hydroxylated monoclinic ZrO2(-111), with 2.3 terminal OH, 2.3 bridging OH and 2.3 H2O per nm², reaction O-H* + GaMe3 → O-GaMe2* + CH4 (first ligand exchange), periodic surface cell, 1.33 nm² by transition-state theory on RPBE//r2SCAN+rVV10 (remark: r2SCAN+rVV10 missed its lab check on barriers) -> log10 of the rate of crossing the barrier in s⁻¹ (from the gas at 1 Torr, per free site, 100 °C) -10.5, log10 of the rate of crossing the barrier in s⁻¹ (from the gas at 1 Torr, per free site, 200 °C) -8.4, log10 of the rate of crossing the barrier in s⁻¹ (from the gas at 1 Torr, per free site, 300 °C) -7.0, log10 of the rate of crossing the barrier in s⁻¹ (from the gas at 1 Torr, per free site, 400 °C) -6.0
orthorhombic HfO₂ (hafnium(IV) oxide) in Pca2₁, orthorhombic, O vacancy defect, net charge +1, electron spin 1/2, host O site with 3 bonds to Hf averaging 2.10 Å, symmetry close to C1 by HSE06 (remark: the electron may be partly the host's own) -> net spin on all the Hf atoms 0.62 electrons, net spin on all the O atoms 0.38 electrons
surface reaction CCCCC_ads → CCCC_ads + C_ads over Rh(211) by harmonic transition-state theory on optB88-vdW//rev-vdW-DF2 (remark: the same calculation in rev-vdW-DF2 missed its lab check on barriers) -> log10 of the forward rate constant in s⁻¹ (200 °C) 1.7, log10 of the forward rate constant in s⁻¹ (300 °C) 3.8, log10 of the forward rate constant in s⁻¹ (400 °C) 5.3, log10 of the backward rate constant in s⁻¹ (300 °C, per site at unit coverages) -4.4
zinc-blende boron monophosphide in F4̄3m, cubic, interstitial Li, Δμ_i = 0 for all elements, relative to the elemental phases by rev-vdW-DF2 with HSE06 band edges (remark: a lower state may be missing; not checked against measurements) -> formation energy with Fermi level in mid gap 1.26 eV, most stable charge with Fermi level in mid gap 1 e
wurtzite Al0.67Sc0.33N with Y on 4.17% of the cation sites, stress-free, one quasi-random Al30Sc16Y2N48 cell by HSE06 (remark: the same calculation in r2SCAN+rVV10 missed its lab check) -> electromechanical coupling kt² 23.1 %
gas-phase reaction SiHCl3 → SiCl2 + HCl by PBE0-D3(BJ) (remark: not checked against measurements) -> activation enthalpy at 298 K (one step) 272.1 kJ/mol, activation entropy at 298 K and 1 bar (one step) 19 J/(mol K)
reaction Zn(SiCl₃)Cl(g) + e⁻ → Zn(SiCl₃)⁺(g) + Cl(g) + 2e⁻ by ωB97M-V//ωB97X-D3(BJ) (remark: not checked against measurements) -> thermochemical threshold energy at 0 K 11.73 eV
gas-phase ion-pair formation e⁻ + TeH(NEtMe) → TeH⁻ + NEtMe⁺ (rearranged) + e⁻ by PBE0-D3(BJ)//ωB97X-D3(BJ) (remark: not checked against measurements) -> thermochemical threshold energy at 0 K 4.87 eV